a-SiO₂ surface at a coverage of 4.1 OH/nm², band of the antisymmetric C-H stretch of CH3 bonded to N (the higher in wavenumber of 2 such; 2 modes per cell) at the reacting site before the step O-H* + (O)2Hf(C5H5)(NMe2)* → (O)3Hf(C5H5)* + HNMe2 (earlier: HfCp(NMe2)3 binds at O-H and loses NMe2 as HNMe2, then the grafted group loses NMe2 as HNMe2 to another O-H), 1.5 nm² cell by r2SCAN+rVV10 (remark: such values missed their lab check in r2SCAN+rVV10; one small patch, and a learned potential made the glass) → harmonic wavenumber of the band's lowest mode 3054 cm-1, harmonic wavenumber of the band's highest mode 3083 cm-1